crystal & system & theory & remark & result \\
\hline
the gas-phase dissociative ionization e⁻ + SiHClBr2 → SiClBr2 + H⁺ + 2 e⁻ & - & CCSD(T)//ωB97X-D3(BJ) & not checked against measurements & Eth (thermochemical, 0 K) 17.42 eV \\
hydroxyl-terminated α-Al2O3(0001) at a bridging OH coverage of 15.3 nm⁻² & surface Al atom (bonded to 5 O, and to F of the adsorbate; 1.3 Å below the adsorbate-free surface's top heavy atom) beside reacted PF5 (split into F4HOP (with OH from the slab, with no bond to the surface) and F (on Al)), coverage 0.73 per nm² & PBEsol ΔSCF on r²SCAN+rVV10 geometries & its lab check passed, but had no case like this; other products may be lower & Al 2p3/2 chemical shift referenced to the substrate's own Al 2p3/2 line 0.51 eV \\
Ta-terminated (111) interface of NaCl-structure TaN with (111)-oriented FCC Al & listed from the bottom up, matched at 13:16 surface cells, strained by up to 0.4%, each crystal's close-packed rows turned from the last one's by 14° & r²SCAN & this method missed its lab check; an idealized interface & work of adhesion Wad of the TaN (lower)/Al (upper) interface 3.58 J m-2 \\
4H-SiC(000-1) with bilayer-height steps and H termination away from the reaction site & reaction SiH2Cl2(g) → SiHCl2* + H* (dissociative adsorption; SiHCl2 goes to the C atom and H to the Si atom) at an atom of a step's edge and a top atom bonded to it (bare Si and bare C), 2.62 nm² cell & ωB97M-V//r²SCAN+rVV10 & not checked against measurements & reactant adsorption energy (negative if bound) -0.58 eV; reaction energy relative to the separated reactants -3.48 eV \\
Ir single atom on pristine 1H-phase MoSe2 monolayer, free-standing & at its deepest site & r²SCAN+rVV10 & - & normal distance to the central plane of the 2D layer 1.34 Å; electrons lost by Ir according to Bader charge analysis -0.33 e; Hirshfeld spin population of Ir, N↑ − N↓ 0.24 μ_B; M_tot 1 μ_B; shortest Ir-Mo distance 2.22 Å; shortest Ir-Se distance 2.35 Å \\
aqueous cleavage of the Si-O bond of Si(C2H5)(OH)2-OSiH3 (a cluster model of a low-k film or a silane's monolayer) by OH⁻ & 3 further explicit waters, etchant at 1 mol/L, associative path & LC-ωPBE-D3(BJ)/SMD//B3LYP-D4 & this method missed its lab check; the change with temperature is unreliable & per-bond log10 TST rate (rate in s⁻¹) for 1 M etchant at T = 80 °C 1.8 \\
second transition state in the aqueous cleavage of the Si-O bond of SiF3-OSO2OH (a cluster model of SiO2 in sulfuric acid) by HF with H3O⁺ & 3 further explicit waters, etchant at 1 mol/L, its parts already together, associative path; at this point: Si-O breaks & ωB97M-V/SMD//B3LYP-D4 & - & Wiberg bond order between the central Si and the leaving O 0.23; IAO atomic charge at the Si centre 2.13 e; net atomic charge of the leaving O from IAO population analysis -0.94 e \\
reaction MoCl4* + SiCl3* → MoCl3* + SiCl4* on Si-terminated hexagonal MoSi2(10-11) & - & rev-vdW-DF2 & this method puts whole depositions too far uphill; the surface itself rearranges & ΔEr (each adsorbed species calculated separately) -0.24 eV \\